{"formula": "a-Al2O3 with a surface OH coverage of 7.2 per nm²", "case": "MoCl5 adsorbed on a full inhibitor layer of (dimethylamino)trimethylsilane (bound by SiMe3(NMe2) + H* → SiC3H9* + C2H7N; 2.7 per nm²), 1.11 nm² of surface per supercell", "xc": "transition-state theory on rev-vdW-DF2//r2SCAN+rVV10", "remark": "not checked against measurements; one patch of a glass that a learned potential made; the slab has a lower form; with estimated vibrations", "log10 of the rate constant of molecular desorption in s⁻¹ (250 °C)": 12.3}